{"compound": "Co3Pd", "space_group": "I4/mmm", "system": "(100) surface, 3.6 Å film", "method": "r2SCAN+rVV10", "density of states N(E) averaged over approximately E_F ± 0.2 eV [states/eV per atom]": 0.770, "spin polarization P close to the Fermi level [%]": -63.05, "maximum local spin moment [μ_B]": 2.120}
{"compound": "lanthanum rhodium selenide La2RhSe", "space_group": "R-3m, No. 166", "system": "(11-20) surface, d_slab = 4.1 Å", "method": "DFT (PBEsol)", "density of states N(E) averaged over approximately E_F ± 0.2 eV [states/eV per atom]": 0.831}
{"compound": "Sc-Au compound ScAu3", "space_group": "Pmmn, No. 59", "system": "(001) surface, d_slab = 5.0 Å", "method": "TM", "remark": "doubtful", "density of states N(E) averaged over approximately E_F ± 0.2 eV [states/eV per atom]": 0.491}
{"compound": "magnesium nickel phosphide MgNi4P2", "space_group": "R-3m, No. 166", "system": "(11-20) surface, d_slab = 9.4 Å", "method": "DFT (PBEsol)", "density of states N(E) averaged over approximately E_F ± 0.2 eV [states/eV per atom]": 0.678}